WSSe (space group P3̄m1, #164), +2.4% biaxial strain in the (0001) plane, other dimensions held by GFN1-xTB (tight binding) -> E(ε) − E(0) 13.71 meV/atom, half-trace of the in-plane stress tensor (compression negative) 4.865 GPa